Calculated properties

B2GP-PLYP-D3(BJ)//ωB97X-D3(BJ) run on process YCl₂(NiPr₂)(g) + e⁻ → YCl₂(g) + NiPr₂⁺(g, rearranged) + 2e⁻ (remark: not checked against measurements) finished: thermochemical threshold energy at 0 K = 8.57 eV
PBEsol ΔSCF on r²SCAN geometries run on aluminium nitride (AlN), Ca–S complex (Ca_Al–S_N), charge 0, atom: Al with 3 N at 1.85 to 1.87 Å and 1 S at 2.18 Å, 2.2 Å from the defect (remark: such values missed their lab check, which had only other elements) finished: core-level Al 2p binding-energy shift (relative to the perfect crystal) = 0.25 eV
r2SCAN run on amorphous In-Zn oxide (In:Zn = 2:1), O atom (bonded to 3 In; 3.95 Å from the defect) at an O vacancy holding one H (charge -1; as H on metal; the missing O was bonded to 2 In and 1 Zn; nearest metals In at 1.4 Å, In at 2.0 Å, Zn at 3.1 Å, Zn at 3.2 Å and In at 3.7 Å) (remark: such values missed their lab check; a learned potential made the glass; metals trap two of the electrons, and in HSE06 such forms are almost never as stable as charge +1; includes a lasting rearrangement of the glass) finished: quadrupole coupling C_Q of ¹⁷O = 3.19 MHz, field-gradient asymmetry η = 0.76
r2SCAN run on Ru [P63/mmc], Ti-P pair (Ti on Ru's site and P on Ru's site), 96-site supercell, 2.78 Å apart, on lattice sites 2.71 Å apart, sharing 4 host neighbours (remark: this method missed its lab check on indium's pairs in Cu and Ag; the interaction reaches far, so further shells and periodic images may matter) finished: binding energy (positive if they attract) = 0.114 eV
PBEsol ΔSCF on r²SCAN+rVV10 geometries run on bare monoclinic HfO2(-111), Mg atom (bonded to 3 C, and to 3 O of the surface) of intact adsorbed MgCp2, coverage 0.76 per nm² (remark: not checked against measurements; partly dissociated, with a bond stretched by over 18%) finished: core-level Mg 2p3/2 binding-energy shift (relative to Mg bonded to 10 C in gaseous MgCp2) = -1.28 eV
PBEsol run on Se migration along the Σ5 (210)[001] symmetric tilt grain boundary in fcc Ag (remark: the same calculation in r2SCAN missed its lab check) finished: activation energy including any defect formation (along [001]) = 0.86 eV
HSE06 on r²SCAN geometries run on Zn₂SnO₄ (P₄₁₂₂) with F at 1.5×10²¹ cm⁻³ on 3.12% of O sites, dopants neutral and periodically repeated, neighbours 3 Zn and 1 Sn, cell held at the undoped r2SCAN lattice, Wyckoff site symmetry 1, SOC off (remark: this method missed its lab check; another form is close in energy, and other methods may prefer it) finished: optical effective mass along c (undoped host with as many electrons in rigid bands) = 0.449 m_e, optical effective mass perpendicular to c (undoped host with as many electrons in rigid bands) = 0.457 m_e
HSE06 run on C on Si's site near the interface of nitrided SiO2 on the polar faces of 4H-SiC, 1.1 Å into the 4H-SiC from interface 2, the C face, (000-1), of 4H-SiC against nitrided SiO2, at a site bonded to 2 C + 2 N (remark: one site in one model; includes a wider rearrangement of the stack; this method missed its lab check) finished: transition level above valence band of 4H-SiC (0/-1) = 1.80 eV, transition level below conduction band of 4H-SiC (0/-1) = 1.34 eV, transition level above valence band of amorphous SiO2 (0/-1) = 4.08 eV, transition level below conduction band of amorphous SiO2 (0/-1) = 3.39 eV
RPBE//rev-vdW-DF2 run on reaction Al(iPr-amd)Cl* → Al(iPr-amd)* + Cl* on Al-terminated NiAl(100), iPr-amd: N,N'-diisopropylacetamidinate finished: activation barrier from the adsorbed reactant = 0.70 eV
HSE06 ΔSCF on r²SCAN geometries run on amorphous Ga-Zn mixed oxide with a molar Ga-to-Zn ratio of 2:1, Ga atom (with a share of the trapped electrons; neighbours O at 1.85, 1.94 and 1.99 Å; nearest metal Ga at 2.38 Å; 2.45 Å from the defect) at interstitial H (charge -1; as a hydroxyl; nearest metals Ga at 2.4 Å, Zn at 2.5 Å, Ga at 2.7 Å, Zn at 2.8 Å and Ga at 2.9 Å) (remark: not checked against measurements; a learned potential made the glass; metals trap two of the electrons; includes a lasting rearrangement of the glass; without the cell's charged background, about 0.2 eV higher per unit of positive charge) finished: core-level Ga 2p binding-energy shift (relative to its element's mean in the defect-free film) = -0.38 eV
HSE06-D3(BJ)//r²SCAN+rVV10 run on Si(001)-(2×1)-H surface with the in-plane lattice strained +3.0% from its unstrained value, neutral N atom on Si's site, 2.51 nm² surface cell (remark: r2SCAN+rVV10 missed its lab check; includes a rearrangement of the surface) finished: segregation energy from the ninth atomic layer to the third atomic layer (under a dimer row) (negative if favourable) = -0.57 eV, segregation energy from the ninth atomic layer to the fourth atomic layer (between the dimer rows) (negative if favourable) = 0.27 eV, segregation energy from the ninth atomic layer to the fourth atomic layer (under a dimer row) (negative if favourable) = -0.32 eV
HSE06 run on beta-gallium sesquioxide [C2/m, #12], Al–Fe complex (Al_Ga–Fe_Ga), charge +1, spin 2, on the Ga site with 6 O at a mean 2.00 Å and the Ga site with 6 O at a mean 2.00 Å, about C1 symmetry, nucleus: O with 2 Ga at 1.84 to 1.94 Å and 1 Fe at 1.97 Å, 1.97 Å from the atom with the most spin (remark: the ground state is unsure) finished: principal ¹⁷O hyperfine value (smallest in size) = -13.9 MHz, principal ¹⁷O hyperfine value (middle in size) = -18.3 MHz, principal ¹⁷O hyperfine value (largest in size) = -29.1 MHz, core-polarization part of the isotropic ¹⁷O hyperfine coupling = 6.12 MHz
RPBE on rescaled r²SCAN geometries run on Ti₂AlC [P6₃/mmc, #194], Cl interstitial defect (Clᵢ), p(Cl₂) = 1 bar, compound formation neglected (remark: not checked against measurements) finished: log10 of the solubility in Cl atoms per host atom (100 °C) = -21.5, log10 of the solubility in Cl atoms per host atom (400 °C) = -14.3, log10 of the solubility in Cl atoms per host atom (800 °C) = -10.8
r²SCAN+rVV10 run on layered hexagonal (held flat) BeO with Mg on 50% of the cation sites, stress-free, one quasi-random Be24Mg24O48 cell (remark: the same calculation in HSE06 missed its lab check) finished: theoretical band gap (counting any defect levels) = 4.30 eV
PBE0-D3(BJ)/SMD//B3LYP-D4 run on the aqueous oxidation of the In-As bond of In(OH)2(H2O)-AsH2 (a cluster model of InAs) by H2O2 with H3O⁺, 3 further explicit waters, etchant at 1 mol/L, its parts already together, a second alternative to the lowest path found, multistep oxidation (remark: this method missed its lab check; the metal has fewer neighbors than in many solids, so may react far more easily than its film; the metal may hold too few waters; ωB97M-V's barriers on metals are below measured ones) finished: Gibbs energy barrier at 25 °C (largest rise from the reactants or any minimum reached first) = 107.6 kJ/mol
r2SCAN run on α-aluminum(III) oxide [R3̄c, #167], As atom occupying an O lattice site (As_O) finished: local moment on the As atom (charge +4, in its PAW sphere) = 0.40 μB
PBEsol on HSE06 geometries run on β-Si3N4 [P63/m], Os on Si's site, charge +1, spin 1/2, about Cs symmetry, nucleus: Si with 4 N at 1.73 to 1.75 Å, 3.26 Å from the atom with the most spin, mean of 2 alike finished: net spin on the atom (in its Voronoi cell) = 0.009 electrons
r2SCAN run on diffusion of the pair of substitutional Al and a vacancy on Si sites along the Σ11 (113)[1-10] symmetric tilt grain boundary in fluorite CoSi2 (remark: not checked against measurements) finished: segregation energy from the same defect in bulk CoSi2 (negative if bound) = -2.40 eV
r²SCAN on r²SCAN+rVV10 geometries run on non-crystalline ZrSiO₄, one Kr atom, most stable site in a single supercell, center 2.41 Å from the nearest unperturbed host atom, shortest guest–host distance d(Kr–O) = 2.69 Å (remark: not checked against measurements; a learned potential made the glass) finished: solution energy (from the free gas, negative if bound) = 1.20 eV
r²SCAN+rVV10 run on Sr-doped polar orthorhombic (Pca2_1) Hf₀.₅Zr₀.₅O₂ with Sr on 3.12% of cation sites, compensating vacancies on 1.56% and uncompensated vacancies on 1.56% of the O sites, 0 GPa, Zr₁₆Hf₁₅SrO₆₂ quasirandom supercell, single configuration, single domain, 1-axis on the long axis, 3-axis on the polarization vector as defined from cubic fluorite finished: clamped-ion piezoelectric constant e33 = 0.60 C/m², internal-strain part of the piezoelectric constant e33 = -1.68 C/m², clamped-ion elastic constant C33 = 427 GPa
r²SCAN on r²SCAN+rVV10 geometries run on a-SiO₂ terminated by OSi(CH3)3 (2.1 nm⁻²) and OH (2.1 nm⁻²), O atom (in C5H10O2; bonded to C, and to Si of the surface) of reacted tBuCOOH (turned into C6H13O2 (with CH3 from the slab, on Si)), adsorbed at a surface density of 0.69 × 10¹⁴ per cm² (remark: one small patch, and a learned potential made the glass; the surface is metastable, as it has a lower form; other products may be lower) finished: Bader charge of O (ground state) = -1.41 e, Bader charge of O (with the core hole, counting its charge) = -0.80 e, adsorbate's gain of Bader electrons with the core hole (which overstates the charge transfer) = 0.31
HSE06 on r²SCAN geometries run on indium monophosphide (InP) [F4̄3m, #216], indium vacancy in the core of the 30° In-core Shockley partial, Burgers vector 1/6⟨112⟩, line along ⟨110⟩, glide plane (111), core structure: glide set, with its core atoms paired along the line, one defect per 16.7 Å of line (remark: not checked against measurements; includes the potential of a charged line, which depends on the cell; a neighbour fills the vacancy at the core or in the bulk) finished: transition level above the bulk valence band (+1/-1, at the core) = 1.05 eV
RPBE//rev-vdW-DF2 run on reaction Ir(EtCp)(CO)2* → Ir(cyclo[C(CHCH3)CHCHCHCH])(CO)2* + H* on Ir(111) precovered with 5.6 NH per nm², surface cell area 1.61 nm² (remark: the layer has a lower arrangement that the search missed; the layer rearranges into a higher form than its reference, and a lower one may exist; the search may have missed a lower arrangement of the layer) finished: energy of the transition state relative to the gas-phase reactant = 0.99 eV, energy of the transition state less that on the clean surface, both relative to the gas = 1.46 eV
harmonic transition-state theory on RPBE//rev-vdW-DF2 run on the reaction Ti(CH3CH(CH3)O)4* → Ti(CH3CH(CH3)O)3(CH3C(CH3)O)* + H* on Si-terminated C54-TiSi2(111) precovered with 17.6 Ti per nm², 1.82 nm² cell (remark: the surface itself rearranges; only an estimate, as no saddle converged; may be too fast, as any rise to the separated fragments isn't counted) finished: log10 of the reaction probability per collision from the gas (300 °C) = 0.0